First-principles data

Task: estimate the r2SCAN result for Pb$_{3}$CaBa$_{2}$S$_{6}$ (C2/m).
Answer: atomic volume 28.3 Å³ per atom

Q: What does MACE-MPA-0 (machine-learned potential) give for CuCoWTi (Pmmm) (+1% [001] uniaxial strain)?
A: The atomic volume is 13.5 Å³ per atom.

Task: estimate the r²SCAN+rVV10+SOC result for SnTeS$_{4}$ (P2/m).
Answer: atomic volume 24.0 Å³ per atom

Q: What does BLYP give for TiPt2 (I4/mmm)?
A: The atomic volume is 16.8 Å³ per atom.